Relaxed structures from a DFT study of an adlayer of CHC on Al-terminated Ni2Al3(10-11)

They can include metastable forms and reference structures, such as a clean host or a free molecule. Learned potentials proposed many of the starting structures, and made any amorphous part.

A slab (Al60C20H10Ni30), relaxed in rev-vdW-DF2 with the first 50 atoms held:
120
Lattice="11.7163 0 0 -5.5533 10.3166 0 0 0 27.5" pbc="T T F"
Al 5.361 1.13 6
Al 1.908 3.193 6
Al -1.546 5.256 6
Al 6.716 7.32 6
Al 3.262 9.383 6
Al 2.685 0.572 6.108
Al 8.154 1.882 6.054
Al -0.769 2.635 6.108
Al 4.7 3.946 6.054
Al 7.493 4.698 6.108
Al 1.246 6.009 6.054
Al 4.039 6.762 6.108
Al -2.208 8.072 6.054
Al 0.585 8.825 6.108
Al 6.055 10.136 6.054
Ni 9.837 0.777 7.418
Ni 6.383 2.841 7.418
Ni 2.929 4.904 7.418
Ni -0.524 6.967 7.418
Ni -3.978 9.031 7.418
Ni 7.162 0.221 7.528
Ni 3.708 2.284 7.528
Ni 0.254 4.348 7.528
Ni -3.2 6.411 7.528
Ni 5.063 8.474 7.528
Al 2.598 0.427 8.839
Al -0.856 2.49 8.839
Al 7.407 4.553 8.839
Al 3.953 6.617 8.839
Al 0.499 8.68 8.839
Al 5.391 1.179 8.892
Al 8.184 1.932 8.946
Al 1.937 3.243 8.892
Al 4.73 3.995 8.946
Al -1.517 5.306 8.892
Al 1.276 6.059 8.946
Al 6.746 7.369 8.892
Al -2.178 8.122 8.946
Al 3.292 9.433 8.892
Al 6.085 10.185 8.946
Ni 7.074 0.074 10.257
Ni 3.62 2.138 10.257
Ni 0.166 4.201 10.257
Ni -3.287 6.264 10.257
Ni 4.975 8.328 10.257
Ni 0.945 1.582 10.366
Ni 9.207 3.645 10.366
Ni 5.753 5.708 10.366
Ni 2.299 7.771 10.366
Ni -1.155 9.835 10.366
Al 8.116 1.794 11.647
Al 2.634 0.496 11.749
Al -0.825 2.546 11.729
Al 4.659 3.847 11.657
Al 7.439 4.591 11.748
Al 1.184 5.906 11.669
Al 3.969 6.663 11.732
Al -2.252 7.98 11.664
Al 0.51 8.7 11.742
Al 3.32 9.505 11.681
Al 6.004 10.044 11.674
Al 5.418 1.214 11.782
Al 1.971 3.295 11.769
Al -1.505 5.34 11.788
Al 6.78 7.423 11.771
Ni 9.903 0.857 13.132
Ni 9.125 3.483 13.134
Ni 5.651 5.543 13.083
Ni 2.18 7.599 13.132
Ni -1.246 9.665 13.144
Ni 0.833 1.438 13.171
Ni 6.497 2.864 13.21
Ni 2.948 5.006 13.212
Ni -0.45 6.971 13.209
Ni -3.941 9.172 13.175
Al 3.412 9.295 14.254
Al 5.508 1.06 14.504
Al 1.926 3.201 14.471
Al 4.643 3.782 14.48
Al -1.443 5.186 14.527
Al 6.638 7.39 14.453
Al -2.304 7.904 14.488
Al 2.629 0.512 14.648
Al 8.159 1.734 14.555
Al -0.908 2.48 14.626
Al 7.368 4.665 14.614
Al 3.934 6.607 14.6
Al 0.47 8.662 14.627
Al 1.246 5.952 14.698
Al 6.101 10.104 14.718
C 3.457 2.376 15.369
C 8.161 6.553 15.36
C 5.004 8.6 15.353
C 1.761 10.174 15.456
C 0.212 4.01 15.567
C -2.79 5.557 15.942
C 4.232 1.408 15.973
C 4.84 7.458 16.101
C 9.604 2.2 16.219
C 6.135 4.348 16.162
C -0.767 8.438 16.18
C 1.5 0.296 16.3
C 1.698 6.423 16.569
C 1.928 9.821 16.655
C 0.321 3.849 16.809
H 3.937 0.846 16.879
C 8.574 2.185 16.908
C 5.129 4.24 16.873
H 8.637 5.008 16.861
C -1.772 8.331 16.892
H 5.381 7.214 17.033
C 0.53 0.176 17.058
H 4.282 4.178 17.532
H 7.713 2.226 17.552
H -2.604 8.234 17.563
H 2.037 9.415 17.644
H 11.454 0.074 17.777
C 1.968 6.621 17.75
H 0.451 3.772 17.872
H 2.211 6.795 18.78

A slab (Al60C22H11Ni30), relaxed in rev-vdW-DF2 with the first 50 atoms held:
123
Lattice="11.7163 0 0 -5.5533 10.3166 0 0 0 27.5" pbc="T T F"
Al 5.361 1.13 6
Al 1.908 3.193 6
Al -1.546 5.256 6
Al 6.716 7.32 6
Al 3.262 9.383 6
Al 2.685 0.572 6.108
Al 8.154 1.882 6.054
Al -0.769 2.635 6.108
Al 4.7 3.946 6.054
Al 7.493 4.698 6.108
Al 1.246 6.009 6.054
Al 4.039 6.762 6.108
Al -2.208 8.072 6.054
Al 0.585 8.825 6.108
Al 6.055 10.136 6.054
Ni 9.837 0.777 7.418
Ni 6.383 2.841 7.418
Ni 2.929 4.904 7.418
Ni -0.524 6.967 7.418
Ni -3.978 9.031 7.418
Ni 7.162 0.221 7.528
Ni 3.708 2.284 7.528
Ni 0.254 4.348 7.528
Ni -3.2 6.411 7.528
Ni 5.063 8.474 7.528
Al 2.598 0.427 8.839
Al -0.856 2.49 8.839
Al 7.407 4.553 8.839
Al 3.953 6.617 8.839
Al 0.499 8.68 8.839
Al 5.391 1.179 8.892
Al 8.184 1.932 8.946
Al 1.937 3.243 8.892
Al 4.73 3.995 8.946
Al -1.517 5.306 8.892
Al 1.276 6.059 8.946
Al 6.746 7.369 8.892
Al -2.178 8.122 8.946
Al 3.292 9.433 8.892
Al 6.085 10.185 8.946
Ni 7.074 0.074 10.257
Ni 3.62 2.138 10.257
Ni 0.166 4.201 10.257
Ni -3.287 6.264 10.257
Ni 4.975 8.328 10.257
Ni 0.945 1.582 10.366
Ni 9.207 3.645 10.366
Ni 5.753 5.708 10.366
Ni 2.299 7.771 10.366
Ni -1.155 9.835 10.366
Al -2.283 7.999 11.641
Al 2.627 0.46 11.687
Al 8.1 1.776 11.684
Al -0.847 2.5 11.706
Al 4.634 3.86 11.681
Al 7.441 4.616 11.746
Al 1.189 5.895 11.689
Al 0.532 8.682 11.715
Al 5.986 10.053 11.719
Al 5.434 1.248 11.778
Al 1.972 3.294 11.798
Al -1.484 5.322 11.763
Al 3.993 6.673 11.767
Al 6.772 7.452 11.759
Al 3.278 9.459 11.781
Ni 9.073 3.475 13.096
Ni 5.68 5.552 13.067
Ni 2.202 7.559 13.096
Ni -1.2 9.694 13.087
Ni 9.879 0.824 13.161
Ni 0.947 1.449 13.158
Ni 6.473 2.96 13.241
Ni 2.97 5.015 13.217
Ni -0.541 7.014 13.174
Ni -3.967 9.244 13.237
Al -0.737 2.609 14.412
Al -1.83 5.346 14.429
Al 6.712 7.321 14.386
Al 3.651 9.15 14.444
Al 5.476 1.107 14.525
Al 4.658 3.844 14.539
Al -2.375 8.015 14.466
Al 0.612 8.769 14.483
Al 2.814 0.545 14.561
Al 1.86 3.293 14.563
Al 8.067 1.886 14.801
Al 1.128 6.004 14.797
Al 7.314 4.657 14.913
Al 3.834 6.331 14.997
C 9.826 0.954 15.089
C -0.481 7.254 15.227
C -3.374 6.371 15.254
C 4.895 7.92 15.403
C 6.903 0.217 15.521
C 4.034 1.994 15.484
C 0.347 4.085 15.493
Al -5.027 9.922 15.534
C 2.17 9.489 15.82
C -0.924 4.274 15.887
C 10.858 0.952 16
C 3.227 2.915 16.025
C 5.189 4.94 16.179
C 5.934 8.227 16.246
C 7.756 3.384 16.406
C -2.702 6.926 16.448
C -1.358 7.329 16.398
C 2.363 0.082 16.506
C 2.188 6.204 16.504
H 1.936 8.713 16.575
H -1.459 3.747 16.695
H 3.352 3.504 16.944
H 10.75 1.451 16.986
H 6.201 7.542 17.085
C 7.989 2.443 17.17
C 5.817 5.239 17.205
H -0.96 7.838 17.286
H -3.259 7.162 17.365
C 2.522 6.234 17.687
C -3.357 10.199 17.707
H 8.178 1.648 17.867
H 6.381 5.419 18.1
H 2.856 6.262 18.706
H -3.503 10.006 18.753

A slab (Al60C22H11Ni30), relaxed in rev-vdW-DF2 with the first 50 atoms held:
123
Lattice="11.7163 0 0 -5.5533 10.3166 0 0 0 27.5" pbc="T T F"
Al 5.361 1.13 6
Al 1.908 3.193 6
Al -1.546 5.256 6
Al 6.716 7.32 6
Al 3.262 9.383 6
Al 2.685 0.572 6.108
Al 8.154 1.882 6.054
Al -0.769 2.635 6.108
Al 4.7 3.946 6.054
Al 7.493 4.698 6.108
Al 1.246 6.009 6.054
Al 4.039 6.762 6.108
Al -2.208 8.072 6.054
Al 0.585 8.825 6.108
Al 6.055 10.136 6.054
Ni 9.837 0.777 7.418
Ni 6.383 2.841 7.418
Ni 2.929 4.904 7.418
Ni -0.524 6.967 7.418
Ni -3.978 9.031 7.418
Ni 7.162 0.221 7.528
Ni 3.708 2.284 7.528
Ni 0.254 4.348 7.528
Ni -3.2 6.411 7.528
Ni 5.063 8.474 7.528
Al 2.598 0.427 8.839
Al -0.856 2.49 8.839
Al 7.407 4.553 8.839
Al 3.953 6.617 8.839
Al 0.499 8.68 8.839
Al 5.391 1.179 8.892
Al 8.184 1.932 8.946
Al 1.937 3.243 8.892
Al 4.73 3.995 8.946
Al -1.517 5.306 8.892
Al 1.276 6.059 8.946
Al 6.746 7.369 8.892
Al -2.178 8.122 8.946
Al 3.292 9.433 8.892
Al 6.085 10.185 8.946
Ni 7.074 0.074 10.257
Ni 3.62 2.138 10.257
Ni 0.166 4.201 10.257
Ni -3.287 6.264 10.257
Ni 4.975 8.328 10.257
Ni 0.945 1.582 10.366
Ni 9.207 3.645 10.366
Ni 5.753 5.708 10.366
Ni 2.299 7.771 10.366
Ni -1.155 9.835 10.366
Al 2.636 0.446 11.699
Al 8.096 1.782 11.666
Al -0.841 2.519 11.69
Al 4.654 3.834 11.667
Al 1.212 5.91 11.672
Al 6.789 7.458 11.725
Al -2.283 7.987 11.696
Al 5.997 10.052 11.698
Al 5.424 1.22 11.793
Al 1.978 3.295 11.795
Al 7.449 4.624 11.756
Al -1.458 5.337 11.771
Al 3.986 6.702 11.795
Al 0.537 8.712 11.765
Al 3.282 9.469 11.76
Ni 5.66 5.533 13.042
Ni 9.918 0.842 13.124
Ni 0.939 1.464 13.135
Ni 9.068 3.47 13.081
Ni 2.193 7.565 13.142
Ni -1.224 9.64 13.149
Ni 6.479 2.939 13.217
Ni 3.012 4.983 13.195
Ni -0.501 7.074 13.242
Ni -3.981 9.248 13.233
Al 6.688 7.347 14.318
Al 3.804 9.123 14.342
Al -0.753 2.656 14.385
Al -1.863 5.401 14.389
Al 2.805 0.576 14.549
Al 5.495 1.067 14.501
Al 4.674 3.825 14.539
Al 1.102 5.859 14.538
Al 1.851 3.255 14.57
Al -2.359 8.068 14.631
Al 8.108 1.821 14.737
Al 0.362 8.685 14.821
C 9.912 0.937 15.034
Al 7.271 4.43 14.985
Al 3.806 6.336 15.016
C 8.164 6.158 15.242
C 7.005 0.164 15.366
C 0.331 4.092 15.448
C 4.978 7.871 15.356
C 4.088 1.977 15.468
C 2.269 9.428 15.617
Al -4.993 9.88 15.608
C -0.943 4.353 15.848
C 10.888 0.945 15.991
C 3.249 2.884 15.991
C -3.315 7.2 16.11
C 5.261 4.805 16.222
C 5.871 8.249 16.337
H 2.046 8.624 16.349
C 2.384 6.177 16.401
C 2.373 0.136 16.497
C 7.776 3.151 16.457
C -0.381 8.409 16.626
H -1.459 3.816 16.666
H 3.338 3.455 16.926
H 10.737 1.449 16.968
H -3.556 7.267 17.185
C 7.952 2.261 17.29
C 5.601 5.189 17.345
C 1.569 6.016 17.308
H 5.965 7.665 17.275
C -3.479 10.284 17.678
C -0.74 8.276 17.79
H 8.088 1.474 18.009
H 0.825 5.899 18.072
H 5.934 5.495 18.318
H -3.724 10.129 18.712
H -1.085 8.18 18.801

A slab (Al60C22H11Ni30), relaxed in rev-vdW-DF2 with the first 50 atoms held:
123
Lattice="11.7163 0 0 -5.5533 10.3166 0 0 0 27.5" pbc="T T F"
Al 5.361 1.13 6
Al 1.908 3.193 6
Al -1.546 5.256 6
Al 6.716 7.32 6
Al 3.262 9.383 6
Al 2.685 0.572 6.108
Al 8.154 1.882 6.054
Al -0.769 2.635 6.108
Al 4.7 3.946 6.054
Al 7.493 4.698 6.108
Al 1.246 6.009 6.054
Al 4.039 6.762 6.108
Al -2.208 8.072 6.054
Al 0.585 8.825 6.108
Al 6.055 10.136 6.054
Ni 9.837 0.777 7.418
Ni 6.383 2.841 7.418
Ni 2.929 4.904 7.418
Ni -0.524 6.967 7.418
Ni -3.978 9.031 7.418
Ni 7.162 0.221 7.528
Ni 3.708 2.284 7.528
Ni 0.254 4.348 7.528
Ni -3.2 6.411 7.528
Ni 5.063 8.474 7.528
Al 2.598 0.427 8.839
Al -0.856 2.49 8.839
Al 7.407 4.553 8.839
Al 3.953 6.617 8.839
Al 0.499 8.68 8.839
Al 5.391 1.179 8.892
Al 8.184 1.932 8.946
Al 1.937 3.243 8.892
Al 4.73 3.995 8.946
Al -1.517 5.306 8.892
Al 1.276 6.059 8.946
Al 6.746 7.369 8.892
Al -2.178 8.122 8.946
Al 3.292 9.433 8.892
Al 6.085 10.185 8.946
Ni 7.074 0.074 10.257
Ni 3.62 2.138 10.257
Ni 0.166 4.201 10.257
Ni -3.287 6.264 10.257
Ni 4.975 8.328 10.257
Ni 0.945 1.582 10.366
Ni 9.207 3.645 10.366
Ni 5.753 5.708 10.366
Ni 2.299 7.771 10.366
Ni -1.155 9.835 10.366
Al 6.035 10.041 11.65
Al 2.614 0.464 11.687
Al 8.08 1.78 11.687
Al -0.859 2.526 11.729
Al 4.649 3.845 11.687
Al 1.177 5.916 11.681
Al 3.984 6.674 11.733
Al -2.252 7.96 11.705
Al 0.51 8.69 11.695
Al 5.429 1.228 11.797
Al 1.99 3.311 11.772
Al 7.427 4.625 11.775
Al -1.486 5.303 11.776
Al 6.796 7.431 11.769
Al 3.296 9.472 11.771
Ni 0.885 1.486 13.131
Ni 9.045 3.457 13.095
Ni 5.622 5.572 13.088
Ni 2.219 7.594 13.099
Ni -1.254 9.728 13.094
Ni 9.902 0.793 13.169
Ni 6.446 2.946 13.226
Ni 2.967 5.049 13.218
Ni -0.5 7.023 13.159
Ni -3.787 9.13 13.244
Al -1.977 5.51 14.409
Al 6.705 7.311 14.4
Al 0.522 8.874 14.408
Al -0.875 2.643 14.49
Al 1.756 3.324 14.517
Al 3.462 9.225 14.467
Al 6.093 9.967 14.471
Al 2.668 0.641 14.55
Al 5.405 1.171 14.553
Al 4.653 3.883 14.572
Al 8.178 1.758 14.784
Al 1.284 5.96 14.785
Al 4.057 6.653 14.795
Al 7.219 4.255 15.091
C -0.371 7.064 15.082
C 10.047 0.95 15.228
C 5.111 8.322 15.253
C 8.089 5.989 15.41
C 6.835 0.248 15.495
C 3.942 2.038 15.482
C 0.283 4.145 15.505
Al -2.733 8.508 15.56
C -1.007 4.38 15.827
C 2.042 9.501 15.862
C 3.155 3.02 15.95
C -0.882 7.942 16.006
C 5.476 4.7 16.286
C 7.851 7.042 16.263
C 10.538 0.225 16.402
C 2.828 6.359 16.353
C 2.429 0.063 16.497
C 7.916 2.795 16.537
C 5.274 9.168 16.453
H -1.582 3.881 16.627
H 1.75 8.744 16.614
H 3.288 3.643 16.844
H -0.4 8.085 16.995
C 1.879 6.144 17.116
H 7.126 6.928 17.102
H 10.785 0.82 17.291
C 5.384 5.373 17.319
H 5.742 8.787 17.37
C -3.235 10.119 17.694
C 7.928 2.862 17.764
H 1.093 5.962 17.826
H 5.236 5.932 18.223
H -3.347 9.89 18.736
H 7.901 2.937 18.834

A slab (Al60C22H11Ni30), relaxed in rev-vdW-DF2 with the first 50 atoms held:
123
Lattice="11.7163 0 0 -5.5533 10.3166 0 0 0 27.5" pbc="T T F"
Al 5.361 1.13 6
Al 1.908 3.193 6
Al -1.546 5.256 6
Al 6.716 7.32 6
Al 3.262 9.383 6
Al 2.685 0.572 6.108
Al 8.154 1.882 6.054
Al -0.769 2.635 6.108
Al 4.7 3.946 6.054
Al 7.493 4.698 6.108
Al 1.246 6.009 6.054
Al 4.039 6.762 6.108
Al -2.208 8.072 6.054
Al 0.585 8.825 6.108
Al 6.055 10.136 6.054
Ni 9.837 0.777 7.418
Ni 6.383 2.841 7.418
Ni 2.929 4.904 7.418
Ni -0.524 6.967 7.418
Ni -3.978 9.031 7.418
Ni 7.162 0.221 7.528
Ni 3.708 2.284 7.528
Ni 0.254 4.348 7.528
Ni -3.2 6.411 7.528
Ni 5.063 8.474 7.528
Al 2.598 0.427 8.839
Al -0.856 2.49 8.839
Al 7.407 4.553 8.839
Al 3.953 6.617 8.839
Al 0.499 8.68 8.839
Al 5.391 1.179 8.892
Al 8.184 1.932 8.946
Al 1.937 3.243 8.892
Al 4.73 3.995 8.946
Al -1.517 5.306 8.892
Al 1.276 6.059 8.946
Al 6.746 7.369 8.892
Al -2.178 8.122 8.946
Al 3.292 9.433 8.892
Al 6.085 10.185 8.946
Ni 7.074 0.074 10.257
Ni 3.62 2.138 10.257
Ni 0.166 4.201 10.257
Ni -3.287 6.264 10.257
Ni 4.975 8.328 10.257
Ni 0.945 1.582 10.366
Ni 9.207 3.645 10.366
Ni 5.753 5.708 10.366
Ni 2.299 7.771 10.366
Ni -1.155 9.835 10.366
Al 2.575 0.385 11.616
Al 8.076 1.786 11.687
Al -0.868 2.506 11.688
Al 4.636 3.845 11.678
Al 1.196 5.897 11.685
Al 0.523 8.666 11.671
Al 5.414 1.229 11.805
Al 1.981 3.285 11.804
Al 7.428 4.621 11.765
Al -1.469 5.317 11.759
Al 3.994 6.672 11.761
Al 6.787 7.446 11.771
Al -2.284 7.961 11.759
Al 3.283 9.481 11.768
Al 5.997 10.028 11.777
Ni 0.883 1.506 13.115
Ni 9.052 3.49 13.079
Ni 5.638 5.534 13.071
Ni 2.23 7.577 13.083
Ni -1.179 9.698 13.056
Ni 9.894 0.849 13.174
Ni 6.445 2.94 13.235
Ni 2.964 5.013 13.227
Ni -0.497 7.05 13.166
Ni -3.855 9.232 13.385
Al 2.838 0.764 14.211
Al -0.792 2.694 14.404
Al -2.026 5.569 14.359
Al 6.717 7.385 14.388
Al 0.63 8.869 14.395
Al 3.719 9.15 14.406
Al 4.582 3.763 14.538
Al 5.477 1.11 14.601
Al 1.772 3.311 14.614
Al 8.07 1.864 14.776
Al 1.253 5.948 14.768
Al 3.881 6.339 14.985
C 9.876 0.984 15.081
Al 7.144 4.361 15.054
C -0.378 7.123 15.061
C 8.037 6.072 15.327
C 4.952 7.91 15.341
C 3.928 1.926 15.434
C 6.936 0.203 15.51
C 0.252 4.174 15.48
Al -2.579 8.617 15.645
C -1.047 4.426 15.737
Al -4.98 10.099 15.719
C 2.227 9.481 15.752
C 3.103 2.822 16.037
C 10.817 1.084 16.069
C -0.742 7.98 16.061
C 5.239 4.697 16.24
C -3.64 7.047 16.3
C 5.795 8.418 16.304
C 7.87 2.943 16.518
H -1.664 3.898 16.486
C 2.311 6.241 16.496
H 2.01 8.676 16.48
H 10.587 1.583 17.03
H 3.263 3.296 17.018
H -0.202 7.998 17.027
C -3.435 10.16 17.008
H 7.645 6.881 17.31
H 5.849 7.966 17.316
C 5.445 5.17 17.364
C 8.044 2.988 17.735
C 2.359 6.348 17.721
C -2.47 10.14 17.772
H 5.643 5.602 18.326
H -1.604 10.169 18.407
H 8.169 3.041 18.8
H 2.425 6.436 18.789

A slab (Al60C26H13Ni30), relaxed in rev-vdW-DF2 with the first 50 atoms held:
129
Lattice="11.7163 0 0 -5.5533 10.3166 0 0 0 27.5" pbc="T T F"
Al 5.361 1.13 6
Al 1.908 3.193 6
Al -1.546 5.256 6
Al 6.716 7.32 6
Al 3.262 9.383 6
Al 2.685 0.572 6.108
Al 8.154 1.882 6.054
Al -0.769 2.635 6.108
Al 4.7 3.946 6.054
Al 7.493 4.698 6.108
Al 1.246 6.009 6.054
Al 4.039 6.762 6.108
Al -2.208 8.072 6.054
Al 0.585 8.825 6.108
Al 6.055 10.136 6.054
Ni 9.837 0.777 7.418
Ni 6.383 2.841 7.418
Ni 2.929 4.904 7.418
Ni -0.524 6.967 7.418
Ni -3.978 9.031 7.418
Ni 7.162 0.221 7.528
Ni 3.708 2.284 7.528
Ni 0.254 4.348 7.528
Ni -3.2 6.411 7.528
Ni 5.063 8.474 7.528
Al 2.598 0.427 8.839
Al -0.856 2.49 8.839
Al 7.407 4.553 8.839
Al 3.953 6.617 8.839
Al 0.499 8.68 8.839
Al 5.391 1.179 8.892
Al 8.184 1.932 8.946
Al 1.937 3.243 8.892
Al 4.73 3.995 8.946
Al -1.517 5.306 8.892
Al 1.276 6.059 8.946
Al 6.746 7.369 8.892
Al -2.178 8.122 8.946
Al 3.292 9.433 8.892
Al 6.085 10.185 8.946
Ni 7.074 0.074 10.257
Ni 3.62 2.138 10.257
Ni 0.166 4.201 10.257
Ni -3.287 6.264 10.257
Ni 4.975 8.328 10.257
Ni 0.945 1.582 10.366
Ni 9.207 3.645 10.366
Ni 5.753 5.708 10.366
Ni 2.299 7.771 10.366
Ni -1.155 9.835 10.366
Al 1.196 5.897 11.643
Al 5.476 1.254 11.67
Al 8.138 1.784 11.688
Al -0.829 2.496 11.725
Al 1.994 3.297 11.694
Al 4.705 3.851 11.707
Al -1.475 5.377 11.702
Al 3.988 6.685 11.722
Al -2.272 8.027 11.702
Al 3.346 9.513 11.708
Al 6.026 9.999 11.696
Al 2.629 0.484 11.814
Al 7.433 4.643 11.762
Al 6.75 7.367 11.834
Al 0.471 8.784 11.756
Ni 2.137 7.679 12.954
Ni 0.753 1.377 13.144
Ni 6.538 2.962 13.102
Ni 9.167 3.489 13.086
Ni -0.479 7.051 13.116
Ni 3.062 5.016 13.16
Ni -3.947 9.035 13.163
Ni 9.899 0.85 13.295
Ni 5.568 5.605 13.275
Ni -1.228 9.785 13.358
Al 4.952 1.635 14.189
Al 1.92 3.202 14.253
Al -1.386 5.263 14.379
Al 3.238 9.419 14.373
Al 1.278 5.937 14.506
Al 2.391 0.432 14.681
Al 7.261 4.762 14.741
Al 3.804 6.805 14.744
Al 6.403 7.44 14.764
C 1.927 7.839 14.805
Al -1.903 7.856 14.8
Al -0.644 2.419 14.852
C 6.676 2.514 15.035
C 9.381 3.505 15.018
C -3.645 8.674 15.074
Al 5.858 10.21 15.197
Al 8.458 1.659 15.262
C 3.665 2.697 15.312
C 0.452 4.066 15.333
Al 4.605 4.401 15.378
C 4.749 8.481 15.368
C 8.984 4.662 15.743
C 1.549 8.712 15.781
Al -0.168 9.7 15.768
C 2.769 1.912 15.971
C 6.284 3.435 16.006
C 0.278 5.189 16.037
C -4.187 9.503 16.048
C 6.829 6.58 16.513
C 3.75 5.717 16.636
C -0.318 1.621 16.685
C -1.166 8.086 16.701
H 9.037 4.761 16.837
H 1.868 8.484 16.816
C 4.689 8.99 16.798
H 2.224 2.182 16.889
H -0.399 5.444 16.865
C 8.497 0.611 17.019
H 6.577 3.344 17.067
H -3.842 9.511 17.097
C 3.782 9.933 17.115
C 5.139 0.571 17.303
H 7.502 0.557 17.487
H 5.461 8.679 17.514
C 3.211 6.172 17.645
C 6.963 6.341 17.708
C -1.398 7.645 17.823
C -0.121 1.773 17.886
C 4.979 1.232 18.319
H 2.746 6.584 18.52
H 7.056 6.088 18.747
H -1.606 7.283 18.812
H 0.022 1.866 18.945
H 4.835 1.829 19.198

A slab (Al60C26H13Ni30), relaxed in rev-vdW-DF2 with the first 50 atoms held:
129
Lattice="11.7163 0 0 -5.5533 10.3166 0 0 0 27.5" pbc="T T F"
Al 5.361 1.13 6
Al 1.908 3.193 6
Al -1.546 5.256 6
Al 6.716 7.32 6
Al 3.262 9.383 6
Al 2.685 0.572 6.108
Al 8.154 1.882 6.054
Al -0.769 2.635 6.108
Al 4.7 3.946 6.054
Al 7.493 4.698 6.108
Al 1.246 6.009 6.054
Al 4.039 6.762 6.108
Al -2.208 8.072 6.054
Al 0.585 8.825 6.108
Al 6.055 10.136 6.054
Ni 9.837 0.777 7.418
Ni 6.383 2.841 7.418
Ni 2.929 4.904 7.418
Ni -0.524 6.967 7.418
Ni -3.978 9.031 7.418
Ni 7.162 0.221 7.528
Ni 3.708 2.284 7.528
Ni 0.254 4.348 7.528
Ni -3.2 6.411 7.528
Ni 5.063 8.474 7.528
Al 2.598 0.427 8.839
Al -0.856 2.49 8.839
Al 7.407 4.553 8.839
Al 3.953 6.617 8.839
Al 0.499 8.68 8.839
Al 5.391 1.179 8.892
Al 8.184 1.932 8.946
Al 1.937 3.243 8.892
Al 4.73 3.995 8.946
Al -1.517 5.306 8.892
Al 1.276 6.059 8.946
Al 6.746 7.369 8.892
Al -2.178 8.122 8.946
Al 3.292 9.433 8.892
Al 6.085 10.185 8.946
Ni 7.074 0.074 10.257
Ni 3.62 2.138 10.257
Ni 0.166 4.201 10.257
Ni -3.287 6.264 10.257
Ni 4.975 8.328 10.257
Ni 0.945 1.582 10.366
Ni 9.207 3.645 10.366
Ni 5.753 5.708 10.366
Ni 2.299 7.771 10.366
Ni -1.155 9.835 10.366
Al -1.495 5.475 11.633
Al 5.449 1.225 11.739
Al 8.147 1.758 11.704
Al -0.804 2.48 11.735
Al 1.986 3.299 11.692
Al 4.704 3.816 11.702
Al 7.412 4.582 11.69
Al 1.172 5.917 11.69
Al 4.001 6.652 11.662
Al -2.288 8.036 11.733
Al 5.99 10.02 11.716
Al 2.594 0.481 11.786
Al 6.764 7.385 11.784
Al 0.537 8.749 11.787
Al 3.339 9.482 11.773
Ni 9.198 3.559 12.991
Ni 2.254 7.571 13.009
Ni 6.528 2.904 13.126
Ni 3.049 4.996 13.069
Ni 0.758 1.336 13.237
Ni 5.654 5.567 13.176
Ni -4.001 9.049 13.181
Ni -1.216 9.769 13.163
Ni -0.501 7.21 13.328
Ni 9.894 0.906 13.37
Al -0.945 5.078 14.108
Al 1.998 3.181 14.243
Al 5.18 1.416 14.442
Al 3.141 9.426 14.415
Al 7.455 4.718 14.546
Al 3.886 6.746 14.506
Al 2.607 0.342 14.612
Al 1.25 6.305 14.735
Al 6.51 7.34 14.654
Al -0.578 2.572 14.868
C 9.449 3.742 14.902
C 6.858 2.701 15.049
C -3.525 8.56 15.046
C 0.541 4.232 15.208
Al 4.74 4.367 15.169
Al -2.198 7.07 15.158
C 4.837 8.31 15.237
Al -0.175 8.972 15.213
C 3.801 2.679 15.262
Al 0.094 0.206 15.429
Al 8.593 1.819 15.384
C -2.528 5.023 15.586
C 2.859 1.907 15.849
C 1.853 8.861 15.874
C 6.401 3.63 15.978
C 4.812 9.347 16.075
C -3.873 9.454 16.053
C 0.838 5.086 16.224
C 5.474 0.597 16.261
C 3.65 5.877 16.312
C 6.792 6.683 16.531
C -0.109 1.817 16.75
H 2.222 2.179 16.707
H -2.501 4.998 16.688
C -1.082 7.991 16.753
C 1.732 8.192 16.91
H 4.102 9.606 16.878
H 6.73 3.611 17.031
H -3.572 9.327 17.105
C 8.607 1.576 17.34
H 1.007 4.819 17.284
C 3.729 5.264 17.381
C 5.434 0.508 17.483
C 6.923 6.491 17.735
C -1.572 7.338 17.674
H 1.609 7.618 17.809
C 0.037 2.093 17.937
H 3.824 4.728 18.306
H 5.445 0.379 18.547
H -2.017 6.783 18.477
C 8.457 1.483 18.55
H 6.984 6.294 18.788
H 0.094 2.295 18.989
H 8.358 1.397 19.614
